Computed values

Zr3Ta5C8 (R-3m) by PBEsol => formation enthalpy -0.81 eV/atom